| Crystal | Space group | System | Theory | Result |
|---|---|---|---|---|
| LiGaS2 | P-3m1 | +3% biaxial strain in the (0001) plane, other dimensions held | DFT-PBEsol | lowest q = 0 optical phonon frequency ν_opt (minus sign if imaginary) 121.9 1/cm; one-third of the trace of the high-frequency dielectric tensor 7.480; polarization-averaged long-wavelength refractive index 2.735 |
| cubic LuH2 | - | under biaxial strain of +1.5% in the (110) plane | DFT-r2SCAN | lowest q = 0 optical phonon frequency ν_opt (minus sign if imaginary) 921.6 1/cm |
| Ga2TeSe | P-6m2 | - | PET-OMAD-S+D3(BJ) (machine-learned potential) | lowest q = 0 optical phonon frequency ν_opt (minus sign if imaginary) 23.05 1/cm |
| MgCdW2O8 | No. 3 | - | PET-OMat-S (machine-learned potential) | lowest q = 0 optical phonon frequency ν_opt (minus sign if imaginary) 93.18 1/cm |
| SrLa | P-6m2 | - | PET-MAD-S 1.6 (machine-learned potential) | lowest q = 0 optical phonon frequency ν_opt (minus sign if imaginary) 44.46 1/cm |
| GeSnO3 | No. 38 | - | MACE-MPA-0 (machine-learned potential) | lowest q = 0 optical phonon frequency ν_opt (minus sign if imaginary) -238.8 1/cm |
| MgZnO2 | No. 166 | under uniaxial strain of +2% in the [1-100] direction, other dimensions fixed | rigid-ion Morse (force field) | lowest q = 0 optical phonon frequency ν_opt (minus sign if imaginary) 176.2 1/cm |
| SnGeSi4 | No. 44 | under biaxial strain of -2.25% in the (001) plane | DFT-PBEsol | lowest q = 0 optical phonon frequency ν_opt (minus sign if imaginary) 66.94 1/cm |